{"compound": "V_N near the Si2N2O/Si(001) interface", "system": "1.4 Å into the amorphous Si2N2O from interface 1, total charge +1, reaction: among the atoms of the N vacancy + H2, a step that breaks N-Si, Si-Si and H-H and forms Si-H and Si-H", "method": "r2SCAN", "remark": "one path at one site in one model; a more direct path may be much lower; not checked against measurements", "Ea (forward) [eV]": 0.95, "energy of the transition state relative to the final state [eV]": 1.20}
{"compound": "near-interface N dangling bond with two N-Si back bonds in a nitrided-SiO2/Si(001) stack", "system": "1.9 Å into the amorphous SiO2 from interface 2, total charge 0, reaction: N-H + H′2 → N-H′ + HH′", "method": "HISS", "remark": "one path at one site in one model; the same calculation in HSE06 missed its lab check", "Ea (forward) [eV]": 3.81, "energy of the transition state relative to the final state [eV]": 3.81, "total-energy change from initial to final state [eV]": 0.00}
{"compound": "non-defect O atom near the interface of a-InGaZn4O7 with an a-HfO2 overlayer", "system": "1.8 Å into the amorphous HfO2 from interface 1, total charge +1, reaction: O-H → H on another O, sought towards the channel's middle", "method": "HISS", "remark": "one path at one site in one model; not checked against measurements", "Ea (forward) [eV]": 0.34, "energy of the transition state relative to the final state [eV]": 0.41, "total-energy change from initial to final state [eV]": -0.07}
{"compound": "C dangling bond (three Si back bonds) near the interface of SiO2 with the polar faces of 4H-SiC", "system": "0.8 Å into the 4H-SiC from interface 2, the C face, (000-1), of 4H-SiC against SiO2, total charge 0, reaction: C-H + H′2 → C-H′ + HH′", "method": "HISS", "remark": "one path at one site in one model; the same calculation in HSE06 missed its lab check", "Ea (forward) [eV]": 3.83, "energy of the transition state relative to the final state [eV]": 3.83, "total-energy change from initial to final state [eV]": 0.00}
{"compound": "a Si dangling bond (backed by two Si and one O) near the interface of HfO2/SiO2 on Si(001)", "system": "0.6 Å into the Si from interface 1, the upper (001) face of Si against SiO2, total charge 0, reaction: Si-H + H′2 → Si-H′ + HH′", "method": "r2SCAN+rVV10", "remark": "one path at one site in one model; more than one step, with one saddle converged; the same calculation in HSE06 missed its lab check", "Ea (forward) [eV]": 1.76, "energy of the transition state relative to the final state [eV]": 2.25}
{"compound": "regular Ge–Ge bond near the Ge(001)/GeO2 interface", "system": "1.1 Å into the Ge from interface 1, total charge 0, reaction: Ge-Ge + HF → Ge-F + H-Ge", "method": "r2SCAN+rVV10", "remark": "one path at one site in one model; more than one step, with one saddle converged; not checked against measurements", "Ea (forward) [eV]": 2.47, "energy of the transition state relative to the final state [eV]": 1.21}
{"compound": "normal Al-O bond near the interface of a-ZrO2 on a-Al2O3", "system": "1.0 Å into the amorphous Al2O3 from interface 1, total charge 0, reaction: Al-O + H2 → Al-H + H-O", "method": "HISS", "remark": "one path at one site in one model; not checked against measurements", "Ea (forward) [eV]": 0.23, "energy of the transition state relative to the final state [eV]": 0.35, "total-energy change from initial to final state [eV]": -0.12}
{"compound": "Ga dangling bond (back-bonds to two As and one O) near Al2O3 on In0.5Ga0.5As(001) with a cation-terminated surface", "system": "0.5 Å into the In0.5Ga0.5As from interface 1, the upper cation-terminated (001) face of In0.5Ga0.5As against Al2O3, total charge +1, reaction: Ga-H + H on an anion → bare Ga + H2", "method": "HSE06", "remark": "one path at one site in one model; not checked against measurements", "Ea (forward) [eV]": 0.78, "energy of the transition state relative to the final state [eV]": 0.18, "total-energy change from initial to final state [eV]": 0.60}
{"compound": "regular Al-O bond near the interface of Al2O3 on Al0.25Ga0.75N(0001)", "system": "1.6 Å into the amorphous Al2O3 from interface 1, the Ga face, (0001), of Al0.25Ga0.75N against Al2O3, total charge 0, reaction: Al-O + H2 → Al-H + H-O", "method": "r2SCAN+rVV10", "remark": "one path at one site in one model; not checked against measurements", "Ea (forward) [eV]": 0.38}
{"compound": "an In dangling bond (backed by two As and two O) near the interface of Al2O3 on In-terminated InAs(001)", "system": "1.0 Å into the InAs from interface 1, the upper cation-terminated (001) face of InAs against Al2O3, total charge 0, reaction: In• + H2 → In-H + H", "method": "r2SCAN", "remark": "one path at one site in one model; the released atom ends up bonded, not free; may include a change elsewhere in the stack; a carrier stays in the bands, so the reacting atoms have another charge; not checked against measurements", "Ea (forward) [eV]": 1.81, "energy of the transition state relative to the final state [eV]": 0.75, "total-energy change from initial to final state [eV]": 1.06}
{"compound": "an As dangling bond (backed by two Ga and one Al) near the interface of Al2O3 on As-terminated GaAs(001)", "system": "1.0 Å into the GaAs from interface 2, the lower As-terminated (001) face of GaAs against Al2O3, total charge 0, reaction: As• + H2O → As-OH + H", "method": "LC-ωPBE", "remark": "one path at one site in one model; the released atom ends up bonded, not free; an end point may not be fully relaxed; more than one step, with one saddle converged; the path dips below its start; the reactants have a lower arrangement; not checked against measurements", "Ea (forward) [eV]": 1.07}
{"compound": "Ga dangling bond back-bonded to three N atoms near the Al2SiO5/GaN(0001) interface", "system": "0.9 Å into the GaN from interface 1, the Ga face, (0001), of GaN against Al2SiO5, total charge 0, reaction: Ga• + HF → Ga-F + H", "method": "RPBE", "remark": "one path at one site in one model; the start is hardly a minimum; not checked against measurements", "Ea (forward) [eV]": 0.01, "total-energy change from initial to final state [eV]": -0.56}
{"compound": "interface-adjacent O vacancy for o-Hf0.5Zr0.5O2(100) on a-SiO2", "system": "0.7 Å into the orthorhombic Hf0.5Zr0.5O2 from interface 1, total charge 0, reaction: the O vacancy + H2 → 2 H on its cations", "method": "HSE06", "remark": "one path at one site in one model; the start was held apart, and is no minimum; the H2 is bound to the site; a doubtful saddle; no saddle lies above both ends; more than one step, with one saddle converged; not checked against measurements", "Ea (forward) [eV]": 0.00}
{"compound": "O vacancy in the vicinity of the a-SiO2/a-HfO2 interface", "system": "2.0 Å into the amorphous HfO2 from interface 1, total charge +1, reaction: H in the O vacancy → the vacancy + H on a nearby anion", "method": "HISS", "remark": "one path at one site in one model; not checked against measurements", "Ea (forward) [eV]": 3.09}
{"compound": "non-defect O atom near the interface of a-In2O3 with an a-HfO2 overlayer", "system": "0.3 Å into the amorphous In2O3 from interface 2, total charge +1, reaction: O-H → H on another O, sought towards the channel's middle", "method": "HSE06", "remark": "one path at one site in one model; not checked against measurements", "Ea (forward) [eV]": 0.41, "energy of the transition state relative to the final state [eV]": 0.60, "total-energy change from initial to final state [eV]": -0.20}
{"compound": "•Ge≡Ge3 defect near the SiO2/Ge(001) interface", "system": "0.7 Å into the Ge from interface 1, total charge 0, reaction: Ge• + H2 → Ge-H + H", "method": "r2SCAN+rVV10", "remark": "one path at one site in one model; not checked against measurements", "Ea (forward) [eV]": 1.54, "energy of the transition state relative to the final state [eV]": 0.05, "total-energy change from initial to final state [eV]": 1.49}